Simulation summary

* Ag3AuIn4O8 (R-3m): HSE06 density 7.770 g/cm³, mean distance to the nearest neighbour 2.101 Å, lattice constant a 6.599 Å, lattice constant c 18.84 Å, mean distance from Ag to its 2 nearest neighbours 2.097 Å, mean distance from Au to its 2 nearest neighbours 2.021 Å
* MgCaBa (C2/m), zirconium replacing calcium, 1/12 substitution: r²SCAN+D3(BJ)+SOC (remark: doubtful: it includes the strain energy of another functional's geometry) substitution energy 1.68 eV
* Sn4Cu2Ni (C2/m), (010) facet, d_slab = 4.1 Å: HSE06 (remark: doubtful: it includes the strain energy of another functional's geometry) surface energy 0.83 J/m²
* WV (P4/nmm), (110) facet, d_slab = 8.7 Å: PET-OMAD-S (machine-learned potential) surface energy 3.14 J/m²
* LN-type zinc metastannate, rhenium replacing zinc, 1/8 substitution: LDA net spin moment of the cell 3 μB
* Cr2Y2C3 (C2/m), nitrogen replacing carbon (3-fold site), 1/12 substitution: r²SCAN substitution energy -1.42 eV
* rutile iridium oxide, selenium replacing iridium, dopant: Se, 25%: optB86b-vdW density of states within about 0.4 eV of the Fermi level 0.462 states/eV per atom
* zinc tungstate, (001) slab, approximately 8 Å in thickness, {101}-oriented in the parent tetragonal frame, sulfur in place of the outermost oxygen: HSE12 ionization potential 7.52 eV
* ZnAgPtSc (F-43m), (110) facet, d_slab = 6.8 Å: r²SCAN+rVV10+SOC work function 4.18 eV
* In6Au4Ba (P-6m2), neutral gold-site vacancy (8-fold site), 33-atom supercell, elemental reference states: r²SCAN (remark: doubtful) formation energy 0.96 eV
* NiIr2ScB (P4/mmm), neutral nickel antisite on the scandium site, 30-atom supercell, elemental reference states: GGA-PBEsol formation energy 4.76 eV
* CuAu3 (R-3m), (11-20) facet, d_slab = 5.7 Å: HSE06 work function 4.69 eV
* Ba2PtAuAl4, (010) film, about 8 Å thick (on the ordered crystal's own axes), with In for the outermost Al: GGA-PBEsol density of states within about 0.2 eV of the Fermi level 0.776 states/eV per atom
* Zr2HfS2Te3Se (Cm): r²SCAN+D3(BJ) density of states within about 0.4 eV of the Fermi level 0.194 states/eV per atom, energy of mixing from HfZr2S2Se4 and HfZr2S2Te4 in the Cm structure 6.136 meV/atom
* gamma-tungsten trioxide, bismuth replacing tungsten (site 2 of 2), 1/8 substitution: r²SCAN lattice constant a 7.606 Å, lattice constant b 7.605 Å, lattice constant c 10.73 Å, mean distance from the doped site to its 6 nearest neighbours 2.071 Å, change in volume per atom 3.654 %
* Hf2N2Se (Immm): HISS computed band gap 3.48 eV